DFT results

Within DFT (PBEsol), intermetallic Ta2Au (P4/nmm, #129) is found to have a density of states within about 0.2 eV of the Fermi level of 0.696 states/eV per atom.

Ti3S3Se2Te (R3, #146) (+2.4% uniaxial deformation along [0001]) was studied in HSE06+D3(BJ), where its density of states within about 0.2 eV of the Fermi level equals 0.156 states/eV per atom, its energy relative to the unstrained cell equals 1.917 meV/atom and its uniaxial stress, positive in tension equals 1.229 GPa.

the hafnium ruthenium boride HfRu3B (Pm-3m, #221) was studied in DFT (r2SCAN), where its density of states within about 0.2 eV of the Fermi level equals 0.445 states/eV per atom.

intermetallic MgScRh (I4mm, #107) was studied in DFT (PBEsol) (remark: doubtful), where its density of states within about 0.2 eV of the Fermi level equals 0.303 states/eV per atom, its mean Fermi velocity equals 2.596 10⁵ m/s, its Drude plasma energy (along c) equals 2.306 eV and its resistivity times mean free path, ρλ (along c) equals 35.01 10⁻¹⁶ Ω m².

Within DFT (PBEsol), the barium magnesium lead silicide BaMg4Pb2Si (P4/mmm, #123) is found to have a density of states within about 0.2 eV of the Fermi level of 0.354 states/eV per atom, a shear modulus (Hill average) of 22.88 GPa, a Young's modulus (Hill average) of 58.01 GPa, an elastic constant C11 of 71.36 GPa, an elastic constant C12 of 24.55 GPa and an elastic constant C13 of 31.42 GPa.

the hafnium zirconium tin nitride HfZrSnN (P-6m2, #187) was studied in hybrid DFT (HSE06), where its density of states within about 0.2 eV of the Fermi level equals 0.336 states/eV per atom.

Within DFT (r2SCAN), intermetallic Mg3Hf4Zr2 (P-1, #2) (pressure: 1 GPa) is found to have a density of states within about 0.2 eV of the Fermi level of 0.498 states/eV per atom.

Au4SrAs2 (R-3m) was studied in r2SCAN+SOC, where its density of states within about 0.2 eV of the Fermi level equals 0.195 states/eV per atom.

Within DFT (LDA), B11 TiAu is found to have a density of states within about 0.2 eV of the Fermi level of 0.513 states/eV per atom and a mean Fermi velocity of 4.308 10⁵ m/s.

HgTaPd (P4/nmm) (on the lattice of HgHfPd) was studied in DFT (r2SCAN), where its density of states within about 0.2 eV of the Fermi level equals 0.719 states/eV per atom.

Within DFT (PBEsol), the strontium zinc silicide Sr2ZnSi (Amm2, #38) is found to have a density of states within about 0.2 eV of the Fermi level of 0.627 states/eV per atom, a mean Fermi velocity of 2.336 10⁵ m/s, a shear modulus (Hill average) of 22.51 GPa, a Young's modulus (Hill average) of 55.60 GPa, a Drude plasma energy (mean over directions) of 1.890 eV and a resistivity times mean free path, ρλ (mean over directions) of 34.77 10⁻¹⁶ Ω m².

Within PBEsol+D3, intermetallic Hg2GaAl (C2/m, #12) is found to have a density of states within about 0.2 eV of the Fermi level of 0.392 states/eV per atom.